DFT results

Task: estimate the MACE-MPA-0 (machine-learned potential) result for ordered Mg₀.₆Zn₀.₄Se (R3̄m, No. 166).
Answer: lowest zone-center optical phonon frequency (negative if imaginary) 40.01 cm-1

Task: estimate the PET-OMat-S (machine-learned potential) result for Zr2PdN (R-3m).
Answer: lowest zone-center optical phonon frequency (negative if imaginary) 70.49 cm-1